First-principles data

Calculations on TiNbCN in P-3m1 (on the lattice of TiMoCN) with optB88-vdW yield a N(E) within ~0.2 eV of E$_F$ of 0.430 states/eV per atom. With r²SCAN, we obtain for NbRuNiAl in I-4m2 a N(E) within ~0.2 eV of E$_F$ of 0.608 states/eV per atom and a ⟨v$_F$⟩ of 2.450 10⁵ m/s. With r²SCAN, we obtain for HfPd$_6$Zn in P4/mmm (+1.5% biaxial strain in the (001) plane) a N(E) within ~0.2 eV of E$_F$ of 0.703 states/eV per atom, an E$_{strained}$ − E$_{unstrained}$ of 2.380 meV/atom and a mean in-plane stress σ$_∥$ (positive = tensile) of 1.804 GPa. With MS-PBEl, we obtain for NbAu$_2$ in P6/mmm (at 8 GPa) a N(E) within ~0.2 eV of E$_F$ of 0.289 states/eV per atom and a ⟨v$_F$⟩ of 6.942 10⁵ m/s. Calculations on PtNb$_2$S$_4$Se$_2$ in C2/m with BEEF-vdW yield a N(E) within ~0.2 eV of E$_F$ of 0.185 states/eV per atom. Calculations on ScMo2Al4 in I4/mmm with MS2 yield a N(E) within ~0.2 eV of E$_F$ of 0.461 states/eV per atom. With AM05, we obtain for ZnNi$_2$Ga in Fm-3m a N(E) within ~0.2 eV of E$_F$ of 0.537 states/eV per atom and a ⟨v$_F$⟩ of 5.947 10⁵ m/s. With BLYP, we obtain for YPdZnGe$_2$ in I-4m2 (on the lattice of YPdZnSi2) a N(E) within ~0.2 eV of E$_F$ of 0.201 states/eV per atom. Calculations on delta-AuSn in P63/mmc (-2.4% biaxial strain in the (0001) plane) with r²SCAN+D3(BJ) yield a N(E) within ~0.2 eV of E$_F$ of 0.328 states/eV per atom, a ⟨v$_F$⟩ of 11.65 10⁵ m/s and a mean in-plane stress σ$_∥$ (positive = tensile) of -4.293 GPa. Calculations on LiAg2Ge in Fm-3m with MS2 yield a N(E) within ~0.2 eV of E$_F$ of 0.239 states/eV per atom and a ⟨v$_F$⟩ of 10.69 10⁵ m/s. With LDA, we obtain for V$_2$B$_3$ in Cmcm (+1% uniaxial strain along [100]) a N(E) within ~0.2 eV of E$_F$ of 0.404 states/eV per atom. With PBEsol, we obtain for In$_8$SnPb in C2/m a N(E) within ~0.2 eV of E$_F$ of 0.442 states/eV per atom. With LAK, we obtain for Hf3MoC4 in Pmmm a N(E) within ~0.2 eV of E$_F$ of 0.340 states/eV per atom. With HSE06, we obtain for Zr4CdGa in I422 (+2% uniaxial strain along [110]) a N(E) within ~0.2 eV of E$_F$ of 0.589 states/eV per atom, an E$_{strained}$ − E$_{unstrained}$ of 3.537 meV/atom and a stress along the uniaxial loading direction (positive for tension) of 2.605 GPa. With MS2, we obtain for BaAgSn in P-6m2 a N(E) within ~0.2 eV of E$_F$ of 0.513 states/eV per atom and a ⟨v$_F$⟩ of 4.788 10⁵ m/s. With HSE06, we obtain for CaAu$_4$ZnIn in I-4m2 a N(E) within ~0.2 eV of E$_F$ of 0.327 states/eV per atom, a G$_{VRH}$ of 19.71 GPa, a Hill-averaged Young's modulus of 55.24 GPa, a second-order elastic constant C$_{11}$ of 127.3 GPa, a second-order elastic constant C$_{12}$ of 92.58 GPa and a second-order elastic constant C$_{13}$ of 60.79 GPa. Calculations on Zr$_3$In$_2$Si in P4/mmm (on the lattice of Zr3In2Al) with LDA yield a N(E) within ~0.2 eV of E$_F$ of 0.580 states/eV per atom. With HSE12s, we obtain for Pt2Mo-type VNi2 in Immm (+1.6% biaxial strain in the (010) plane) a N(E) within ~0.2 eV of E$_F$ of 0.644 states/eV per atom, a ⟨v$_F$⟩ of 4.719 10⁵ m/s, an E$_{strained}$ − E$_{unstrained}$ of 3.571 meV/atom and a mean in-plane stress σ$_∥$ (positive = tensile) of 3.150 GPa. Calculations on CdAg in P4/nmm (on the lattice of AuAg) with LDA yield a N(E) within ~0.2 eV of E$_F$ of 0.251 states/eV per atom and a ⟨v$_F$⟩ of 12.35 10⁵ m/s. With HSE06, we obtain for W$_2$CoCu in Pmm2 a N(E) within ~0.2 eV of E$_F$ of 0.519 states/eV per atom and a ⟨v$_F$⟩ of 4.900 10⁵ m/s. Calculations on Pd$_3$Zn in Pm-3m (+0.75% biaxial strain in the (001) plane) with r²SCAN yield a N(E) within ~0.2 eV of E$_F$ of 0.989 states/eV per atom, a ⟨v$_F$⟩ of 3.708 10⁵ m/s, an E$_{strained}$ − E$_{unstrained}$ of 0.407 meV/atom and a mean in-plane stress σ$_∥$ (positive = tensile) of 0.499 GPa. Calculations on CaFe$_2$Si$_2$N in I4/mmm with r²SCAN yield a N(E) within ~0.2 eV of E$_F$ of 0.285 states/eV per atom, a spin polarisation near the Fermi level of -16.32 % and a max. atomic spin moment m$_s$ of 1.955 μ_B. Calculations on PtSnTe$_3$S in P3m1 (+0.5% uniaxial strain along [11-20]) with r²SCAN+rVV10 yield a N(E) within ~0.2 eV of E$_F$ of 0.349 states/eV per atom, an E$_{strained}$ − E$_{unstrained}$ of 0.102 meV/atom and a stress along the uniaxial loading direction (positive for tension) of 0.302 GPa. With HSE06, we obtain for InGa$_2$N$_2$As in P3m1 (+1.2% biaxial strain in the (10-10) plane) a N(E) within ~0.2 eV of E$_F$ of 0.067 states/eV per atom, an E$_{strained}$ − E$_{unstrained}$ of 2.598 meV/atom and a mean in-plane stress σ$_∥$ (positive = tensile) of 2.334 GPa. With HSE06, we obtain for LaMnCoP$_2$ in I-4m2 (on the lattice of SrMnCoP2) a N(E) within ~0.2 eV of E$_F$ of 0.519 states/eV per atom. With AM05, we obtain for Cu$_2$SnSb in R-3m a N(E) within ~0.2 eV of E$_F$ of 0.444 states/eV per atom and a ⟨v$_F$⟩ of 10.50 10⁵ m/s. Calculations on MoMn$_2$Al in Fm-3m (-1.5% biaxial strain in the (001) plane) with LAK (remark: doubtful) yield a N(E) within ~0.2 eV of E$_F$ of 0.421 states/eV per atom, a ⟨v$_F$⟩ of 3.405 10⁵ m/s, a spin polarisation near the Fermi level of -26.00 %, a max. atomic spin moment m$_s$ of 3.651 μ_B, an E$_{strained}$ − E$_{unstrained}$ of 2.976 meV/atom and a mean in-plane stress σ$_∥$ (positive = tensile) of -2.093 GPa. Calculations on Hf$_2$Rh$_6$C in Fm-3m with vdW-DF-cx yield a N(E) within ~0.2 eV of E$_F$ of 0.673 states/eV per atom. Calculations on TaNbRu$_3$Co$_3$ in P4mm with rSCAN yield a N(E) within ~0.2 eV of E$_F$ of 1.020 states/eV per atom. With HSE06, we obtain for yttrium monosilicide in Cmcm (on the lattice of LuSi) a N(E) within ~0.2 eV of E$_F$ of 0.390 states/eV per atom and a ⟨v$_F$⟩ of 5.569 10⁵ m/s. Calculations on TiTaWMo in Cmm2 with PBEsol yield a N(E) within ~0.2 eV of E$_F$ of 1.090 states/eV per atom, a ⟨v$_F$⟩ of 3.814 10⁵ m/s, a G$_{VRH}$ of 69.08 GPa, a Hill-averaged Young's modulus of 187.8 GPa, a direction-averaged Drude plasma frequency of 6.496 eV and a ρ$_{0λ}$ averaged over transport directions of 6.509 10⁻¹⁶ Ω m². Calculations on Pb$_2$TiNbO$_6$ in P4/mmm (+2% biaxial strain in the (001) plane) with AM05 yield a N(E) within ~0.2 eV of E$_F$ of 0.262 states/eV per atom.